Calculated properties

Compound & Space group & Functional & Result & lab value \\
\hline
orthorhombic TaHgS3 & Cmcm, orthorhombic & r2SCAN meta-GGA & mass per unit volume 7.73 g/cm3; formation energy ΔEcp relative to the most competing phases 137 meV per atom; E_coh 4.13 eV/atom; D(EF) 0.36 per eV per atom & - \\
orthorhombic PbCsBr3 & - & r²SCAN+rVV10 & mass per unit volume 4.92 g/cm3; formation energy ΔEcp relative to the most competing phases 14 meV per atom; E_coh 3.14 eV/atom & density = 4.87 g/cm³ (orthorhombic, 300 K) \\